Calculations on NaPH (space group P1) with r2SCAN shifted to the HSE06 gap yield a zero-frequency electronic refractive index of 2.01, an optical dielectric constant of 4.02, a real refractive index (589 nm) of 2.13, a Δn (long-wavelength limit) of 0.245, an optical birefringence at 589 nm of 0.308 and an Abbe number of 10.
With r2SCAN shifted to the HSE06 gap, we obtain for In2SnTeO8 (space group Cmmm, orthorhombic) a refractive index na at 589 nm of 2.01, a refractive index at 589 nm for light polarized along b of 1.96 and a refractive index along the c axis at 589 nm of 2.05.
Calculations on Ca2YNi4Ga2 (space group C2/m, monoclinic) with r2SCAN yield a resistivity–mean free path product along the worst axis of 21.7 ×10⁻¹⁶ Ω m².
Calculations on Ca2RhAl3 (space group P63/mmc) with r2SCAN yield an ε″ (interband, 0.5 eV) of 51, an ε″ (interband, 0.75 eV) of 26, an ε″ (interband, 1 eV) of 25, an ε″ (interband, 1.25 eV) of 22, an ε″ (interband, 1.5 eV) of 22 and an ε″ (interband, 2 eV) of 20.
Calculations on Ca5CrN5 (space group C2/m, monoclinic) with r2SCAN yield a calculated smallest valence-to-conduction band separation at the same k-point of 0.51 eV.
Calculations on Sc2RuPt (space group Fm-3m, cubic) with r2SCAN yield a number of electrons in occupied 3d states per Sc atom of 1.8, an occupied Sc 3d band center relative to the Fermi level of -2.74 eV, a number of electrons in occupied 4d states per Ru atom of 7.6, an occupied Ru 4d band center relative to the Fermi level of -2.16 eV, a number of electrons in occupied 5d states per Pt atom of 8.9 and an occupied Pt 5d band center relative to the Fermi level of -4.26 eV.
With r2SCAN, we obtain for SrNi4As3 (space group P4/mmm) an ε″ (interband, 3 eV) of 6.5 and an ε″ (interband, 5 eV) of 7.2.
Calculations on Na2AuNpO6 (space group C2/m, monoclinic) with r2SCAN yield a number of electrons in occupied 2p states per O atom of 4.6 and an oxygen 2p band centre (filled states only, valence band top at zero) of -2.62 eV.
With HSE06, we obtain for Ru2OF5 (space group P3121, trigonal) a magnitude of the largest Ru magnetic moment within atomic spheres of 0.80 Bohr magnetons and a magnitude of the largest O magnetic moment within atomic spheres of 0.29 Bohr magnetons.
Calculations on CaCo4Sn6 (space group I-42m) with r2SCAN yield a plasma energy of 2.52 eV, a root mean square (RMS) electron velocity on the Fermi surface of 3.30 ×10⁵ m/s, an interconnect figure of merit ρλ of 28.3 ×10⁻¹⁶ Ω m², a lowest plasma frequency ωp of 1.98 eV, a highest plasma frequency ωp in any direction of 2.74 eV and a ρλ along the most favorable axis of 24.4 ×10⁻¹⁶ Ω m².
Calculations on Mn2Co4AlGe (space group R-3m, rhombohedral) with r2SCAN yield a magnetization of 1.16 T and a degree of spin polarisation at the Fermi energy of 70 %.
With r2SCAN+rVV10, we obtain for CaMg5Bi4 (space group P-3m1, trigonal) a Vzz at the Ca nucleus of -0.061 ×10²¹ V/m², a Ca-site field-gradient asymmetry parameter of 0.00, a magnitude of e²qQ/h at the Ca site of 0.060 MHz and a highest-frequency Ca NQR line of 0.013 MHz.